According to transition-state theory on r²SCAN+rVV10, HfCl4 adsorbed on a full inhibitor layer of butyltrihydroxysilane (bound by Si(nBu)(OH)3 + OH* → SiC4H11O3* + H2O; 4.2 per nm²) on non-crystalline HfO2 with 6.7 surface OH groups per square nanometer (1.19 nm² cell, gas at 10 Pa) (remark: not checked against measurements; one patch of a glass that a learned potential made; the reference layer relaxed to a lower form; with estimated vibrations) has a log10(equilibrium coverage) of the molecularly adsorbed species at 250 °C, as a fraction of sites and with reactions neglected of -8.0.

At the transition-state theory on r²SCAN+rVV10 level, MoCl5 adsorbed on a full inhibitor layer of (dimethylamino)trimethylsilane (bound by SiMe3(NMe2) → SiC5H14N* + ½ H2; 2.2 per nm²), less one molecule per cell, on bare Ru(10-10) (0.92 nm² cell, gas at 10 Pa) (remark: not checked against measurements; r2SCAN+rVV10's magnetism here may be an artefact; the inhibitors move aside, over an unknown barrier; with estimated vibrations) shows a log10(equilibrium coverage) of the molecularly adsorbed species at 400 °C, as a fraction of sites and with reactions neglected of 0.0.